Within GGA-PBE, Hf2AuCuSi4 (space group P-4m2) (+1.6% biaxial strain in the (110) plane) is found to have a computed band gap of 0.0 eV.
Within GFN1-xTB (tight binding), hexagonal ordered W₀.₇₅Mo₀.₂₅S₂ (space group P6̄m2, no. 187) (biaxial ε_∥ = +2.4%, (0001) plane) is found to have an electron effective mass of 0.79 mₑ.